First-principles data

According to DFT-r2SCAN, Sc₂PbSnO₆ (R3) ((0001) biaxial strain, ε = +3%) has a lowest optical-branch frequency at the BZ center (negative for an imaginary mode) of 74.79 cm-1.

According to DFT-r2SCAN, BaSrSnGe (Amm2) has a ΔEf of -0.75 eV atom⁻¹.

According to DFT-HSE06, Ta₂WSi₂ (P4/mbm) has a ΔEf of -0.49 eV atom⁻¹.

At the optB88-vdW level, GeSi7C8 (P-4m2) shows a computed minimum vertical band gap of 1.500 eV.